DFT results

With r2SCAN, we obtain for InSm3S6 [Pnnm, #58] a samarium 5d occupation number per atom of 1.8, an indium 5s occupation number per atom of 0.9, a barycentre of the filled part of the In 5s band referenced to the valence band edge Ev of -6.11 eV, an indium 5p occupation number per atom of 1.5, a sulfur 3p occupation number per atom of 4.7 and a barycentre of the filled part of the S 3p band referenced to the valence band edge Ev of -2.12 eV.
Calculations on La2Pt7Ga12 [P-6] with r2SCAN yield a gallium 4s occupation number per atom of 1.1, a DOS-weighted average of E − EF over occupied Ga 4s states of -7.05 eV, a gallium 4p occupation number per atom of 2.1 and a DOS-weighted average of E − EF over occupied Ga 4p states of -4.18 eV.
Calculations on YMgInGe2 [P3m1] with r2SCAN yield an yttrium 4d occupation number per atom of 2.0, a DOS-weighted average of E − EF over occupied Y 4d states of -3.05 eV, an indium 5s occupation number per atom of 1.1, a DOS-weighted average of E − EF over occupied In 5s states of -6.86 eV, an indium 5p occupation number per atom of 2.0 and a DOS-weighted average of E − EF over occupied In 5p states of -4.50 eV.
With r2SCAN+rVV10, we obtain for TlAs4O6Br [P6/mmm, #191] a thallium 6s occupation number per atom of 2.0, a barycentre of the filled part of the Tl 6s band referenced to the valence band edge Ev of -2.79 eV, a thallium 6p occupation number per atom of 0.5, a barycentre of the filled part of the Tl 6p band referenced to the valence band edge Ev of -2.83 eV, an arsenic 4s occupation number per atom of 1.4 and a barycentre of the filled part of the As 4s band referenced to the valence band edge Ev of -7.47 eV.
With r2SCAN, we obtain for CsK(NO3)2 [C2/c] a cesium 5p occupation number per atom of 6.0, a barycentre of the filled part of the Cs 5p band referenced to the valence band edge Ev of -6.03 eV, a potassium 3p occupation number per atom of 6.0, a barycentre of the filled part of the K 3p band referenced to the valence band edge Ev of -11.41 eV, a nitrogen 2p occupation number per atom of 1.8 and a barycentre of the filled part of the N 2p band referenced to the valence band edge Ev of -7.72 eV.
With r2SCAN, we obtain for Hf4C2SbS [P-6m2] a hafnium 5d occupation number per atom of 3.0, a DOS-weighted average of E − EF over occupied Hf 5d states of -3.79 eV, a carbon 2p occupation number per atom of 3.4, a DOS-weighted average of E − EF over occupied C 2p states of -3.88 eV, an antimony 5s occupation number per atom of 1.5 and a DOS-weighted average of E − EF over occupied Sb 5s states of -10.11 eV.
With r2SCAN+rVV10, we obtain for C11H15Cl2N2O3Re [P2_1, #4] a carbon 2p occupation number per atom of 2.7, a barycentre of the filled part of the C 2p band referenced to the valence band edge Ev of -5.63 eV, an oxygen 2p occupation number per atom of 4.6, a barycentre of the filled part of the O 2p band referenced to the valence band edge Ev of -4.83 eV, a chlorine 3p occupation number per atom of 5.5 and a barycentre of the filled part of the Cl 3p band referenced to the valence band edge Ev of -2.99 eV.
Calculations on Al9Rh2Ca [I4_1/amd, #141] with r2SCAN yield a rhodium 4d occupation number per atom of 8.5, a DOS-weighted average of E − EF over occupied Rh 4d states of -3.54 eV, an aluminum 3p occupation number per atom of 2.2 and a DOS-weighted average of E − EF over occupied Al 3p states of -4.21 eV.
Calculations on Al4Ni2LuCa [Amm2, #38] with r2SCAN yield an aluminum 3p occupation number per atom of 2.4 and a DOS-weighted average of E − EF over occupied Al 3p states of -2.90 eV.
Calculations on La4PNS2 [P2/m] with r2SCAN yield a lanthanum 5d occupation number per atom of 1.8, a DOS-weighted average of E − EF over occupied La 5d states of -2.86 eV, a lanthanum 4f occupation number per atom of 0.2, a DOS-weighted average of E − EF over occupied La 4f states of -2.46 eV, a phosphorus 3p occupation number per atom of 3.7 and a DOS-weighted average of E − EF over occupied P 3p states of -2.58 eV.
Calculations on Ta2Ti3C4 [C2/m, #12] with r2SCAN yield a titanium 3d occupation number per atom of 2.8, a DOS-weighted average of E − EF over occupied Ti 3d states of -3.12 eV, a tantalum 5d occupation number per atom of 3.8, a carbon 2p occupation number per atom of 3.3 and a DOS-weighted average of E − EF over occupied C 2p states of -3.93 eV.
With r2SCAN, we obtain for Pb3Cd3Th2 [Pmmm, #47] a lead 6s occupation number per atom of 1.6, a DOS-weighted average of E − EF over occupied Pb 6s states of -8.77 eV, a lead 6p occupation number per atom of 2.8 and a DOS-weighted average of E − EF over occupied Pb 6p states of -2.51 eV.
With r2SCAN, we obtain for Al4FeSc [Pmma, #51] a scandium 3d occupation number per atom of 1.9, a DOS-weighted average of E − EF over occupied Sc 3d states of -1.88 eV, an iron 3d occupation number per atom of 7.2, a DOS-weighted average of E − EF over occupied Fe 3d states of -1.78 eV, an aluminum 3p occupation number per atom of 2.3 and a DOS-weighted average of E − EF over occupied Al 3p states of -3.60 eV.
Calculations on RhICl2 [C2/m, #12] with r2SCAN+rVV10 yield a rhodium 4d occupation number per atom of 7.8, a barycentre of the filled part of the Rh 4d band referenced to the valence band edge Ev of -2.58 eV, an iodine 5p occupation number per atom of 4.9, a barycentre of the filled part of the I 5p band referenced to the valence band edge Ev of -2.56 eV, a chlorine 3p occupation number per atom of 5.3 and a barycentre of the filled part of the Cl 3p band referenced to the valence band edge Ev of -3.67 eV.
Calculations on InCu2Tb [Fm-3m, #225] with r2SCAN yield a terbium 5d occupation number per atom of 2.6, a DOS-weighted average of E − EF over occupied Tb 5d states of -2.32 eV, a copper 3d occupation number per atom of 9.7, a DOS-weighted average of E − EF over occupied Cu 3d states of -3.00 eV, an indium 5s occupation number per atom of 1.2 and a DOS-weighted average of E − EF over occupied In 5s states of -6.08 eV.
Calculations on Ga9Co3Er2 [Cmcm, #63] with r2SCAN yield a gallium 4p occupation number per atom of 2.1 and a DOS-weighted average of E − EF over occupied Ga 4p states of -3.79 eV.
Calculations on Ba3MgNb2O9 [P-3m1] with r2SCAN yield a barium 5p occupation number per atom of 5.9, a barycentre of the filled part of the Ba 5p band referenced to the valence band edge Ev of -10.30 eV, a niobium 4d occupation number per atom of 2.6, a barycentre of the filled part of the Nb 4d band referenced to the valence band edge Ev of -3.25 eV, an oxygen 2p occupation number per atom of 5.1 and a barycentre of the filled part of the O 2p band referenced to the valence band edge Ev of -1.83 eV.
Calculations on SrCo3As2 [P-1] with r2SCAN yield a cobalt 3d occupation number per atom of 7.8, a DOS-weighted average of E − EF over occupied Co 3d states of -2.48 eV, an arsenic 4s occupation number per atom of 1.7, a DOS-weighted average of E − EF over occupied As 4s states of -11.75 eV, an arsenic 4p occupation number per atom of 4.2 and a DOS-weighted average of E − EF over occupied As 4p states of -3.88 eV.
With r2SCAN, we obtain for AlP2O6F [C2/c, #15] an aluminum 3p occupation number per atom of 0.7, a barycentre of the filled part of the Al 3p band referenced to the valence band edge Ev of -5.01 eV, a phosphorus 3p occupation number per atom of 1.1, a barycentre of the filled part of the P 3p band referenced to the valence band edge Ev of -6.08 eV, an oxygen 2p occupation number per atom of 5.0 and a barycentre of the filled part of the O 2p band referenced to the valence band edge Ev of -3.37 eV.
Calculations on potassium trifluoromethoxide [P2_1/c, #14] with r2SCAN yield a fluorine 2p occupation number per atom of 5.4 and a barycentre of the filled part of the F 2p band referenced to the valence band edge Ev of -3.80 eV.
Calculations on ThIn2Hg2I6 [C2/m, #12] with r2SCAN+rVV10 yield a thorium 5f occupation number per atom of 0.6, a barycentre of the filled part of the Th 5f band referenced to the valence band edge Ev of -1.45 eV, an iodine 5p occupation number per atom of 5.2 and a barycentre of the filled part of the I 5p band referenced to the valence band edge Ev of -2.07 eV.
Calculations on Bi2Rb3Br9 [P2_1/c, #14] with r2SCAN+rVV10 yield a rubidium 4p occupation number per atom of 6.0, a barycentre of the filled part of the Rb 4p band referenced to the valence band edge Ev of -9.36 eV, a bismuth 6s occupation number per atom of 2.0, a barycentre of the filled part of the Bi 6s band referenced to the valence band edge Ev of -9.39 eV, a bismuth 6p occupation number per atom of 2.0 and a bromine 4p occupation number per atom of 5.5.
With r2SCAN+rVV10, we obtain for Cs3B3Se10 [P-1, #2] a cesium 5p occupation number per atom of 6.0, a barycentre of the filled part of the Cs 5p band referenced to the valence band edge Ev of -8.17 eV, a boron 2p occupation number per atom of 2.4, a selenium 4p occupation number per atom of 4.3 and a barycentre of the filled part of the Se 4p band referenced to the valence band edge Ev of -2.65 eV.
With r2SCAN, we obtain for CuPdTi2 [I4/mmm, #139] a titanium 3d occupation number per atom of 2.9, a DOS-weighted average of E − EF over occupied Ti 3d states of -1.68 eV, a palladium 4d occupation number per atom of 9.2, a DOS-weighted average of E − EF over occupied Pd 4d states of -3.91 eV, a copper 3d occupation number per atom of 9.7 and a DOS-weighted average of E − EF over occupied Cu 3d states of -3.33 eV.